[r2SCAN] CaH4CdO4, sheet: E_vac − E_CBM = 1.4 eV
[LAK] Bi2S3 (bismuth trisulfide), ultrathin sheet, with the lattice vectors of Bi2Se3: E_vac − E_CBM = 5.5 eV
[HSE06@PBE] WTe2 (tungsten telluride), ultrathin sheet: E_vac − E_CBM = 3.1 eV
[r2SCAN] SnSb2Te4, ultrathin sheet: E_vac − E_CBM = 4.2 eV
[LAK] InTe, sheet: E_vac − E_CBM = 3.7 eV
[PBEsol] GeSe (germanium monoselenide), ultrathin sheet, isotropic in-plane strain of +1.5%: E_vac − E_CBM = 3.5 eV
[PBEsol] Ge2SSe, ultrathin sheet, isotropic in-plane strain of +1%: E_vac − E_CBM = 3.4 eV
[LDA] SnSe2, sheet, +1.2% biaxial strain in its plane: E_vac − E_CBM = 5.5 eV
[PBE] HfZrSiGeTe8, ultrathin sheet: E_vac − E_CBM = 4.0 eV
[HSE06] MoSe2 (molybdenum diselenide), ultrathin sheet, isotropic in-plane strain of -3%: E_vac − E_CBM = 3.6 eV
[PW91] ScTeCl, ultrathin sheet: E_vac − E_CBM = 5.0 eV
[PBE] CoCl2, sheet, +2.4% biaxial strain in its plane: E_vac − E_CBM = 6.0 eV